Calculated properties

We ran SevenNet-l3i5 (machine-learned potential) on MnIr5 intermetallic (Cmmm) and found that its bulk modulus is 296 GPa.
We ran PET-OMat-S (machine-learned potential) on In substituting for Pt in PtTe2 (P-3m1) (1 in 9) (remark: doubtful: it relaxed to a cell whose proportions differ from the given one's by over 8%) and found that its substitution energy is 1.13 eV.